rVV10 predicts that a thallium dopant on an aluminum site in Al2GaIn3Sb6 (P2, No. 3) (1 in 4) (remark: doubtful: it includes the strain energy of another functional's geometry) has a ΔE_sub of 0.8 eV. MACE-MPA-0 (machine-learned potential) predicts that Zr substituting for Hf in Hf2NiAl3 (P63/mmc) (1 in 12) has a ΔE_sub of -0.2 eV. SOGGA gives a manganese dopant on a cobalt site in Al2AgCo (I-4m2, No. 119) (1 in 9) (remark: doubtful: it includes the strain energy of another functional's geometry) a ΔE_sub of 0.5 eV. DFT (r2SCAN) gives Si substituting for Sn (site 1 of 2) in Ni6AuIn3Sn2 (Pmm2) (1 in 4) a ΔE_sub of 0.1 eV. vdW-DF-C09 predicts that a germanium dopant on an aluminum site (site 1 of 3) in Al3Ga3P5Sb (Cm, No. 8) (1 in 9) (remark: doubtful: it includes the strain energy of another functional's geometry) has a ΔE_sub of 1.9 eV. PET-OMat-S (machine-learned potential) predicts that Bi substituting for Ge in SrSnGeO5 (C2/c) (1 in 4) has a ΔE_sub of 3.7 eV. r²SCAN+SOC predicts that an arsenic dopant on a tellurium site in InAgSeTe (R3m, No. 160) (1 in 7) (remark: doubtful: it includes the strain energy of another functional's geometry) has a ΔE_sub of 0.7 eV. SOGGA predicts that a lanthanum dopant on a praseodymium site in Ni2PrGe2 (I4/mmm, No. 139) (1 in 5) (remark: doubtful: it includes the strain energy of another functional's geometry) has a ΔE_sub of -0.1 eV. MACE-MPA-0 (machine-learned potential) predicts that an arsenic dopant on a nitrogen site (site 2 of 2) in Sc3MgN (P1, No. 1) (1 in 6) has a ΔE_sub of 2.6 eV. DFT (r2SCAN) predicts that P substituting for Se in MgCd5SeTe5 (Pm) (1 in 4) has a ΔE_sub of 2.2 eV. r²SCAN+D4 gives a bismuth dopant on a selenium site (site 7 of 7) in Zn4Mg3Se7 (R3m, No. 160) (1 in 21) a ΔE_sub of 4.1 eV. SevenNet-l3i5 (machine-learned potential) predicts that a selenium dopant on a tellurium site (site 3 of 5) in TlGe3SbTe5 (Cm, No. 8) (1 in 15) has a ΔE_sub of -0.2 eV. optB88-vdW predicts that a bismuth dopant on a palladium site (11-fold site) in Pd2Ge (P31m, No. 157) (1 in 18) (remark: doubtful: it includes the strain energy of another functional's geometry) has a ΔE_sub of 2.0 eV. PET-OMat-S (machine-learned potential) predicts that an indium dopant on a tantalum site (3-fold site) in AlTa3C2 MAX phase (1 in 24) has a ΔE_sub of 3.6 eV. DFT (r2SCAN) gives a gold dopant on a platinum site (next to 6 Mg and 3 Sc) in PtScMg (P31m, No. 157) (1 in 18) a ΔE_sub of 1.0 eV. r²SCAN+rVV10 gives a tellurium dopant on a copper site in chalcopyrite-type CuPN2 (1 in 8) (remark: doubtful: it includes the strain energy of another functional's geometry) a ΔE_sub of 6.3 eV. DFT-LDA gives a rhodium dopant on an iridium site in A15 IrTi3 (Pm-3n, No. 223) (1 in 8) (remark: doubtful: it includes the strain energy of another functional's geometry) a ΔE_sub of 0.7 eV. SOGGA11 gives Sn substituting for Sc in thortveitite-type Sc2Ge2O7 (C2/m) (1 in 6) (remark: doubtful: it includes the strain energy of another functional's geometry) a ΔE_sub of 6.5 eV. hybrid DFT (HSE06) gives a cobalt dopant on a nickel site in Ni4TiMg (F-43m, No. 216) (1 in 16) a ΔE_sub of 0.9 eV. MACE-MPA-0+D3(BJ) (machine-learned potential) gives a rhodium dopant on an iridium site in IrCs3O4 (I4/mmm, No. 139) (1 in 4) a ΔE_sub of 1.0 eV. r²SCAN+D3(BJ)-ATM predicts that a silicon dopant on an antimony site (site 1 of 4) in AlIn3As2Sb2 (Cm, No. 8) (1 in 8) (remark: doubtful: it includes the strain energy of another functional's geometry) has a ΔE_sub of 1.2 eV. MACE-MPA-0 (machine-learned potential) predicts that a molybdenum dopant on a hafnium site in Pt9TaHf2 (P4/mmm, No. 123) (1 in 4) has a ΔE_sub of 4.3 eV. r²SCAN+D3(BJ) gives a bromine dopant on a selenium site (site 2 of 4) in SnHfS2Se2 (P3m1, No. 156) (1 in 16) a ΔE_sub of -0.3 eV. MACE-MPA-0 (machine-learned potential) predicts that a manganese dopant on a palladium site in In2AuPd (P4/mmm, No. 123) (1 in 8) has a ΔE_sub of 1.5 eV. r²SCAN+rVV10 predicts that a cobalt dopant on an aluminum site (site 1 of 3) in Al5Rh4Ta (P4/mmm, No. 123) (1 in 20) has a ΔE_sub of 2.2 eV. DFT-LDA predicts that Cd substituting for In (site 2 of 4) in In4Au3SnBi (P3m1) (1 in 16) (remark: doubtful: it includes the strain energy of another functional's geometry) has a ΔE_sub of 0.1 eV. r²SCAN+D3(BJ)-ATM+SOC gives an antimony dopant on a palladium site in In7Pd3 (Im-3m, No. 229) (1 in 12) (remark: doubtful: it includes the strain energy of another functional's geometry) a ΔE_sub of 2.6 eV. DFT (PBEsol) gives Bi substituting for Ta in TiTaMoRu (F-43m) (1 in 8) a ΔE_sub of 2.2 eV. GAM predicts that a zirconium dopant on an yttrium site in PtRh2YB (P2/m, No. 10) (1 in 6) (remark: doubtful: it includes the strain energy of another functional's geometry) has a ΔE_sub of 0.7 eV. DFT (r2SCAN) gives an arsenic dopant on a selenium site in FeRbSe2 (C2/c, No. 15) (1 in 16) a ΔE_sub of 1.9 eV. optPBE-vdW predicts that a carbon dopant on a nitrogen site in Zr6N (C2/m, No. 12) (1 in 4) (remark: doubtful: it includes the strain energy of another functional's geometry) has a ΔE_sub of 2.2 eV. DFT (r2SCAN) predicts that a gallium dopant on a tin site (11-fold site) in Sn5RhLa (P4/mmm, No. 123) (1 in 20) (remark: doubtful: the cells may differ in a second way, such as a distortion that only some of them made, so their differences needn't come from the stated change) has a ΔE_sub of -0.4 eV.